compound; symmetry; case; theory; remark; result
Zr3TiO8; #42; nitrogen substitutional on oxygen (3-fold site), 1 out of 16; SevenNet-0 (machine-learned potential); -; substitution energy 5.0 eV
Ni3AuIn2; #107; (100) surface plane, t_film = 3.9 Å; PBEsol; -; surface energy per unit area 1.3 J/m^2
ScInN2; C2/m; (100) surface, 6.9 Å film; PBE; -; calculated VBM–CBM gap 1.4 eV
Cu2Ag2In3Sn; #25; -; PBE; -; mean Ag–neighbor distance (9 nearest neighbors) 2.881 Å
CdSe; Fm-3m; (001) surface, 11.5 Å film; PET-OMat-S (machine-learned potential); -; surface energy per unit area 0.2 J/m^2
HfVO4; #65; (010) surface plane, t_film = 6.7 Å; revPBE; -; E_vac − EF 5.0 eV
Sr3CdIrO6; R-3c; Fe substituting for Ir, 1 in 4; HSE06; -; "total magnetic moment per cell 5 μB; maximum spin magnetic moment on a single atom 1.804 μB"
face-centered cubic Pd; -; -; PBEsol; doubtful; electronic density of states near the Fermi level (within about 0.4 eV) 1.685 states/eV per atom